DFT results

We ran r2SCAN ΔSCF on r2SCAN+rVV10 geometries on a surface O atom (bonded to 2 H and Zn; donating an H bond to F, donating an H bond to O; 0.5 Å above the adsorbate-free surface's top heavy atom) beside intact adsorbed MoF6 on hydroxylated wurtzite ZnO(0001), with 5.6 bridging OH per nm² (coverage 0.92 per nm²) (remark: its lab check passed, but had no case like this; the slab has an unscreened polarization field; partly dissociated, with a bond stretched by over 18%; a bond of the surface opens) and found that its ΔBE_final(O 1s) vs. substrate peak is 1.88 eV.

We ran r2SCAN on an O atom (bonded to 1 In and 2 Ga; 2.58 Å from the defect) at interstitial H (charge -1; as a hydroxyl; nearest metals Zn at 2.4 Å, Zn at 2.5 Å, Ga at 2.9 Å, Ga at 3.2 Å and In at 3.3 Å) in amorphous In-Ga-Zn oxide (In:Ga:Zn = 3:1:2) (remark: not checked against measurements; a learned potential made the glass; it may ionize in a larger cell; metals trap two of the electrons, and in HSE06 such forms are almost never as stable as charge +1; includes a lasting rearrangement of the glass; without the cell's charged background, about 0.2 eV higher per unit of positive charge; with the core hole its sign may differ) and found that its O 1s XPS binding energy shift (initial-state approximation) referenced to the mean of all O sites in the defect-free film is -0.32 eV and its initial-state contribution to the O 1s binding energy shift, referenced to the same atom with no defect present is -0.44 eV.

We ran RPBE on Ti diffusion along the Σ7 (321)[-111] symmetric tilt grain boundary in fcc Rh (remark: the same calculation in r2SCAN missed its lab check) and found that its Ti_Rh–V_Rh pair migration barrier along [-111] is 0.84 eV, its Ti_Rh–V_Rh pair migration barrier along [1-45] is 0.93 eV, its Em^[-111] (Ti interstitial/interstitialcy) is 1.23 eV and its Em^[1-45] (Ti interstitial/interstitialcy) is 1.23 eV.

When the elementary step N2O* → N2* + O* on Cl-covered Ir(111) with 7.8 preadsorbed Cl atoms per nm² (1.03 nm² surface supercell) is calculated with rev-vdW-DF2 (remark: this method missed its lab check on clean surfaces' barriers; the layer rearranges into a higher form than its reference, and a lower one may exist; the search may have missed a lower arrangement of the layer), the forward barrier Ea,fwd, referenced to the adsorbed reactant is 0.42 eV, the Ea of the reverse step, with the products adsorbed apart as the reference is 1.86 eV and the ETS relative to the gas-phase reactant is 0.25 eV.

We ran r2SCAN+rVV10 on rescaled r2SCAN geometries on the Cl_i defect in Ti2CN (I41/amd, no. 141) (preferred site, Cl from HCl with H2 evolution) (remark: not checked against measurements; the lowest interstitial has a host atom off its site, which may take a high barrier to reach; in the undisturbed crystal it would dissolve less, bind to vacancies much more strongly and perhaps move faster; the small cell strains the interstitial, raising its energy) and found that its solution energy E_sol excluding zero-point energy is 7.50 eV and its ΔE_sol (with r2SCAN ZPE correction) is 7.52 eV.

We ran HSE06 ΔSCF on r2SCAN geometries on As on Te's site in zinc-blende CdTe (F-43m) (charge -1, atom: Te with 4 Cd at 2.82 to 2.89 Å, 4.6 Å from the defect) (remark: such values missed their lab check, which had only other elements) and found that its Te 3d core-level binding energy shift from the defect-free crystal is -0.31 eV.

When a C atom (in C6H17N3Zr; bonded to 3 H and N; one of 5 alike) of the adsorbed product of the step O-Zr(NMe2)3* + O → O-Zr(NMe2)2(NMeCH2)* + OH (earlier: Zr(NMe2)4 binds at O-H and loses NMe2 as HNMe2) on α-cristobalite SiO2(101) with 4.9 single silanols per nm² (coverage 0.61 per nm²) is calculated with HSE06 ΔSCF on r2SCAN+rVV10 geometries (remark: not checked against measurements; the product may have lower forms), the ΔEB C 1s relative to Zr(NMe2)4 in the gas phase, C with 3 H and N neighbours, averaged over 8 atoms is -0.18 eV.

We ran r2SCAN on interstitial N at the coincidence interface of C54 TiSi2(001) with N-terminated TiN(111) (one solute atom per 1.38 nm², matched at 7:19 surface cells, rotated by 4.2°, TiN strained by -3.1% and -3.6%, with a the shortest axis and c the longest) (remark: this method missed its lab check; an idealized interface, with no sites tried inside the TiN; may depend strongly on the coverage; the host has moments that may be an artifact; the conductor would break within itself first; the fracture surfaces are metastable) and found that its Rice-Wang change in work of separation per solute atom, solute on the TiN fracture surface (negative if embrittling) is 1.51 eV and its change in interfacial work of separation ΔW_sep per area, solute on the TiN side after fracture is 0.18 J/m^2.

We ran rev-vdW-DF2 on the reaction Ru(cymene)(tmm)* + O* → Ru(cyclo[C(CH(CH3)2)CHCHC(CH2)CHCH])(tmm)* + OH* on Ru(0001) precovered with 7.5 O per nm² (1.59 nm² cell, cymene: p-cymene, tmm: trimethylenemethane) (remark: this method missed its lab check on clean surfaces' barriers; the clean surface's cell may differ in width) and found that its ETS(covered) − ETS(clean), both relative to the gas phase is 1.03 eV.

We ran LDA on perovskite SrHfO3 with 1 In and 1 Ta both substituting for Hf per 8 formula units (lowest-energy configuration found, zero stress, space group P-1, pseudocubic axes with a ≤ b ≤ c) (remark: not checked against measurements) and found that its unit-cell edge length a is 4.023 Å, its b-axis length is 4.032 Å, its lattice constant c is 4.043 Å, its volume per formula unit is 65.58 Å3, its mean interoctahedral B–X–B bond angle is 155.6 degrees and its largest deviation of α, β or γ from 90° is 0.5 degrees.

We ran RPBE on the (101)[010] symmetric tilt grain boundary in C11b MoSi2 (tension normal to the boundary at 0 K, lateral lattice fixed, 30-site bicrystal, minimum width 3.2 Å, boundary spacing 15 Å, 450 eV cutoff) (remark: not checked against measurements; usually a few % past an instability) and found that its theoretical strength σth (maximum normal stress in tension) is 35.1 GPa.

We ran ωB97M-V/SMD//B3LYP-D4 on the aqueous cleavage of the Si-N bond of Si(OH)3-NHSi(OH)3 (a cluster model of silicon nitride) by H3PO4 (3 further explicit waters, etchant at 1 mol/L, associative path) (remark: this method missed its lab check) and found that its G(first intermediate, adduct) − G(separated reactants) at 25 °C is 16.1 kJ/mol, its Gibbs free energy change from the separated reactants to the second intermediate, an adduct, at 25 °C is 19.7 kJ/mol and its G(TS3, Si-N breaking + H transfer) − G(separated reactants) at 25 °C is 34.0 kJ/mol.

When the reaction AsH2C(CH3)3(g) + CH3* → AsHC(CH3)3* + CH4(g) (exchange with a surface group; the molecule's H atom bonds to the surface group's C atom, and the rest of the molecule stays on the surface) at a surface Ga atom on otherwise bare GaAs(111)A-(2 × 2) surface (neighbouring As site occupied by H, cell area 1.66 nm²) is calculated with r2SCAN+rVV10, the ZPE(TS) − ZPE(adsorbed state) is -0.08 eV, the ZPE contribution to the saddle-point energy relative to the separated reactants is -0.06 eV, the zero-point correction to E_ads before reaction is 0.02 eV and the zero-point correction to ΔE_rxn, from the separated reactants to the separated products is 0.04 eV.

When a freestanding HfO2 membrane with (001) faces and 4 cation layers, derived from the tetragonal P42/nmc polymorph (both surfaces with 2 × (2 F in place of one O) per 25 Å² cell each, indexed to a 3.6 Å × 3.6 Å × 5.2 Å cell) is calculated with PBEsol on r2SCAN+rVV10 geometries (remark: not checked against measurements; the film left that phase as it relaxed, and what it became depends on the search; the bare film is only metastable), the E_sub per substitution of 2 F for one O on the pristine slab, using HF and producing H2O (negative when energetically favoured) is -2.196 eV.

We ran HSE06 on r2SCAN geometries on an In atom (bonded to 5 O at 2.05 to 2.26 Å) in a-In–Ga–Zn–O with cation ratio In:Ga:Zn = 2:1:3 (quenched sample no. 6, free of defects) (remark: such values missed their lab check, which had only other elements; a learned potential made the glass) and found that its ¹¹⁵In quadrupolar coupling constant C_Q is -391 MHz.

When interstitial Br diffusion in CoAl (Pm-3m, no. 221) (at 1 bar Br2, assuming a dilute solution and no compound formation) is calculated with r2SCAN+rVV10 + harmonic transition-state theory on rescaled r2SCAN geometries and vibrations (remark: not checked against measurements; run without spin, though r2SCAN would give the crystal moments; the small cell strains the interstitial, raising its energy; the small cell strains the saddle, raising its energy), the log10 permeability in atoms/(m·s) at 100 °C is -130.4, the log10 permeability in atoms/(m·s) at 400 °C is -64.5 and the log10 permeability in atoms/(m·s) at 800 °C is -34.0.

When Co on Hf's site in HfSiO4 (I41/amd) (net spin 6 μB at charge +1 and 5 μB at charge 0) is calculated with DD-r2SCAN (remark: the same atoms are lower as another defect; the spin is unsure; from an extrapolated curve; such values missed their lab check), the structural relaxation energy of the q = +1 state from the atomic positions of the q = 0 state is 1.33 eV and the S (q = +1, from the q = 0 geometry) is 37.

We ran ωB97M-V//ωB97X-D3(BJ) on the gas-phase dissociative ionization e⁻ + Nb(O)Et3 → NbEt3 + O⁺ + 2 e⁻ (remark: not checked against measurements) and found that its thermochemical reaction threshold ΔE(0 K) is 21.49 eV.

We ran HISS on the N_i defect in monoclinic ZrO2 (N↑ − N↓ equivalent to 0 μB at q = +3 and 1 μB at q = +2) (remark: the host also self-traps holes; such values missed their lab check) and found that its vertical photoluminescence energy for hole capture at charge +2 is 0.10 eV and its vertical absorption energy for exciting a valence band electron to the defect at charge +3 is 3.04 eV.

We ran rev-vdW-DF2//r2SCAN+rVV10 on the ligand transfer O* + MoF6 → O-MoF5* + F*, which hands F to a top Y atom (originally bonded to 5 O) on bare bixbyite Y2O3(111) (1.94 nm² cell) (remark: not checked against measurements; a higher saddle may lie on the way; its electronic state is in doubt; the barrier may be largely the molecule's release from another site) and found that its activation barrier in the reverse direction is 0.64 eV.

When HfS2 (P-3m1, no. 164) (1T, (0001)[2-1-10] shear, other stresses relaxed) is calculated with r2SCAN+rVV10 (remark: the indices depend on the axes' setting, which may be turned 180° about c from the usual one), the small-strain shear modulus is 10.3 GPa.

We ran ωB97M-V//ωB97X-D3(BJ) on the gas-phase insertion MoCp2Cl2 + SiF2 → Mo(SiClF2)Cp2Cl (remark: this method missed its lab check on transition metals' reaction enthalpies) and found that its reaction enthalpy ΔHr (298 K) is -247.8 kJ/mol, its free enthalpy of reaction ΔrG at 100 °C and 1 bar is -173.1 kJ/mol, its free enthalpy of reaction ΔrG at 200 °C and 1 bar is -152.6 kJ/mol, its free enthalpy of reaction ΔrG at 300 °C and 1 bar is -132.3 kJ/mol and its free enthalpy of reaction ΔrG at 400 °C and 1 bar is -112.1 kJ/mol.

When interstitial Sc in WN (Pm-3m) is calculated with optB86b-vdW on r2SCAN geometries (remark: not checked against measurements), the dissolution energy of Sc, referenced to bulk Sc is -2.77 eV.

When the Sc_Si–F_C pair in 4H-SiC (ground-state configuration in each charge state) is calculated with DD-r2SCAN (remark: its two charges lie on unlike sites or axes; not checked against measurements), the trap level Et − Ev (+/0) is 1.80 eV, the pressure coefficient of ε(+1/0) − EV is 9 meV/GPa and the pressure coefficient of EC − ε(+1/0) is -6 meV/GPa.

We ran ωB97M-V//ωB97X-D3(BJ) on the gas-phase dissociative ionization e⁻ + Sc(NHMe)3 → Sc(NHMe)2 + NHMe⁺ (rearranged) + 2 e⁻ (remark: not checked against measurements) and found that its thermochemical reaction threshold ΔE(0 K) is 9.95 eV.

When a Ga atom (bonded to 3 N at 1.96 to 2.00 Å; 1.9 Å from the defect's centre; 3.5 Å into the Al0.25Ga0.75N from the interface at the N face (000-1) of GaN) at an N vacancy (charge 0; spin moment 1 μB; 4.1 Å into the Al0.25Ga0.75N from the interface at the N face (000-1) of GaN) in a stack of fully strained Al0.25Ga0.75N on (0001) GaN is calculated with r2SCAN ΔSCF on HSE06 geometries (remark: atoms' shifts narrowly missed their lab check; one small model of the interface; the alloy is an ordered stand-in; the mean of any spin-split line; includes this model's interface dipole), the EB(Ga 2p) − ⟨EB⟩(Ga 2p inside defect-free GaN) is -0.24 eV.

We ran PBEsol on rescaled r2SCAN geometries on the bound Br–vacancy pair, with the vacancy on the C site, in TaC (Fm-3m, no. 225) (Br coordinated by 6 Ta and 12 C) (remark: not checked against measurements; the small cell strains the interstitial, raising its energy) and found that its binding energy Eb between the vacancy and the Br interstitial (zero-point vibrations omitted, positive if binding is favourable) is 5.57 eV and its vacancy trap binding energy for the bromine interstitial (attraction positive, r2SCAN ZPVE included) is 5.57 eV.

When an In atom (neighbours O at 2.02, 2.08, 2.18 and 2.49 Å; H at 1.78 Å; nearest metal In at 3.12 Å; 1.78 Å from the defect) at interstitial H (charge -1; as H on metal; nearest metals In at 1.8 Å, In at 2.0 Å, Ga at 2.8 Å, Ga at 2.8 Å and In at 3.2 Å) in a-In-Ga-O (cation ratio In:Ga = 1:5) is calculated with r2SCAN (remark: such values missed their lab check, which had only other elements; a learned potential made the glass; usually not the lowest form at this charge; includes a lasting rearrangement of the glass), the ¹¹⁵In quadrupolar coupling constant C_Q is -353 MHz and the η (EFG) is 0.28.

When an In atom (neighbours O at 2.13, 2.13, 2.20, 2.30 and 2.40 Å; H at 1.86 Å; nearest metal Ga at 2.93 Å; 1.86 Å from the defect) at an O vacancy with one H 2.8 Å away (charge -1; as H on metal; the missing O was bonded to 3 In; the metals nearest to the vacant site are In at 1.6 Å, In at 1.8 Å, In at 2.3 Å, In at 3.2 Å and Ga at 3.6 Å) in amorphous In-Ga-Zn oxide (In:Ga:Zn = 3:1:1) is calculated with r2SCAN (remark: such values missed their lab check, which had only other elements; a learned potential made the glass; it may ionize in a larger cell; metals trap two of the electrons, and in HSE06 such forms are almost never as stable as charge +1), the ¹¹⁵In quadrupolar coupling constant C_Q is 235 MHz and the η (EFG) is 0.86.

We ran r2SCAN+rVV10 on P42/nmc tetragonal HfO2 containing 12.5% lanthanum and 6.25% molybdenum on the metal sites (no applied stress, one SQS realization with cell contents Hf26La4Mo2O64) (remark: the tetragonal cell is distorted, and is tetragonal only on average) and found that its average transverse effective charge Z*T of La is 4.28 e, its average transverse effective charge Z*T of Hf is 5.26 e, its average transverse effective charge Z*T of Mo is 6.16 e and its average transverse effective charge Z*T of O is -2.60 e.

We ran rev-vdW-DF2 on CH_Se in free-standing monolayer 1T-HfSe2 and found that its equilibrium charge state at midgap is -1 e.

When the F_i–F_O pair in InGaZnO4 (P2/m, no. 10) (cation-ordered cell, O site with 2 Ga + 2 Zn neighbours and average bond length 1.99 Å, M = 1 μB at charge +1, M = 0 μB at charge 0) is calculated with DD-r2SCAN (remark: such values missed their lab check), the vertical luminescence energy for conduction-band electron capture, initial defect charge +1 is 1.28 eV and the vertical absorption energy for exciting a valence band electron to the defect at charge +1 is 2.80 eV.